* SiH$_2$F$_2$/Mo(321) adsorption system: detailed balance with unit sticking on r²SCAN+rVV10//rev-vdW-DF2 (remark: the same calculation in rev-vdW-DF2 missed its lab check on binding energies; some starts fell apart, so it may be short-lived) lg(k$_{des}$/s⁻¹) at T = 200 °C -8.5, lg(k$_{des}$/s⁻¹) at T = 300 °C -4.2, lg(k$_{des}$/s⁻¹) at T = 400 °C -1.2
* CO* on Si-terminated t-MoSi$_2$(112): detailed balance with unit sticking on r²SCAN+rVV10//rev-vdW-DF2 (remark: the same calculation in rev-vdW-DF2 missed its lab check on binding energies) lg(k$_{des}$/s⁻¹) at T = 200 °C 9.0, lg(k$_{des}$/s⁻¹) at T = 300 °C 10.2, lg(k$_{des}$/s⁻¹) at T = 400 °C 11.0
* CH$_3$NH$_2$/Ru(10$\bar{1}$1) adsorption system: detailed balance with unit sticking on RPBE//rev-vdW-DF2 (remark: the same calculation in rev-vdW-DF2 missed its lab check on binding energies) lg(k$_{des}$/s⁻¹) at T = 200 °C 9.5, lg(k$_{des}$/s⁻¹) at T = 300 °C 10.6, lg(k$_{des}$/s⁻¹) at T = 400 °C 11.4